1. Zn6HgS6Se (R3m): HSE06 calculated band-gap energy 1.91 eV
2. C2Cl4S2 (P2_1/c, monoclinic), at a pressure of 6 GPa: GW (G0W0 from HSE06) calculated band-gap energy 5.03 eV
3. Mg3BeSe4 (I-42m, tetragonal): PBEsol+D3(BJ) calculated band-gap energy 2.80 eV
4. CdAgLaSb2 (P3m1, trigonal): DD-r2SCANH calculated band-gap energy 0.69 eV
5. NaIrF6 (R-3m): PBEsol calculated band-gap energy 0.00 eV
6. TiLiNaTeO6 (R3, rhombohedral): GW (G0W0 from HSE06) calculated band-gap energy 5.66 eV
7. Hg2SrO3 (Immm, orthorhombic): PBEsol calculated band-gap energy 0.00 eV
8. MgCaLi2Br4Cl2 (P1, triclinic), uniaxial [010] strain of +2%, laterally clamped: M11 calculated band-gap energy 10.55 eV